Crystal & System & Functional & Remark & Specific resistance added to the clean boundary's [fΩ m²] & Specific resistance [fΩ m²] & Mean electron reflection probability [%] & Landauer conductance per area [×10¹⁵ S/m²] \\
\hline
W segregated to the Σ3 (111)[1$\bar{1}$0] symmetric tilt GB in body-centred cubic Mo & sitting substitutionally on Mo positions, solute excess counted as 5.82 solute atoms per nm² & r2SCAN + Landauer transport & this method missed its lab check on pure metals' clean boundaries; the solute hardly binds there; the solute's site lies off the boundary plane; may not be converged & 0.040 & 0.827 & 50.0 & 0.6055 \\
hcp Ru (11$\bar{2}$4)[1$\bar{1}$00] symmetrical tilt grain boundary containing B & interstitial solute, N/A = 1.55 nm⁻² & LAK + Landauer transport & the same calculation in r2SCAN missed its lab check on pure metals' clean boundaries; may not be converged & -0.045 & 0.704 & 55.5 & 0.7875 \\
Ni-decorated Σ5 (210)[001] symmetric tilt GB in face-centred cubic Cu & sitting substitutionally on Cu positions, solute excess counted as 7.0 solute atoms per nm² & LAK + Landauer transport & the same calculation in r2SCAN missed its lab check on pure metals' clean boundaries; the solute hardly binds there; the solute's site lies off the boundary plane & 0.114 & 0.260 & 23.1 & 0.8880 \\